Calculated properties

| formula | case | theory | remark | result |
|---|---|---|---|---|
| layer of PhEt(ads) on Ru(0001) | 1.59 nm² cell, PhEt: ethylbenzene | rev-vdW-DF2 | not checked against measurements; a forced packing, past saturation | average adsorption energy per adsorbate at a coverage of 3.1 nm⁻² (negative if bound) -0.95 eV |
| NO/Mo(321) | 1.11 nm² cell | RPBE//rev-vdW-DF2 | the surface itself rearranges; lies above a mixture of thinner and denser layers in rev-vdW-DF2 | average adsorption energy per adsorbate at a coverage of 14.4 nm⁻² (negative if bound) -2.00 eV |
| an adlayer of CH3 on Mo/Si-terminated tetragonal MoSi2(110) | 1.25 nm² cell | optB88-vdW//rev-vdW-DF2 | not checked against measurements; the surface itself rearranges; at best metastable in rev-vdW-DF2; a forced packing, past saturation | average adsorption energy per adsorbate at a coverage of 12.8 nm⁻² (negative if bound) -1.14 eV |
| CH3 adlayer on Al-terminated RuAl(100) | 1.07 nm² cell | r2SCAN+rVV10//rev-vdW-DF2 | not checked against measurements; at best metastable in rev-vdW-DF2; a forced packing, past saturation | average adsorption energy per adsorbate at a coverage of 13.0 nm⁻² (negative if bound) -0.93 eV |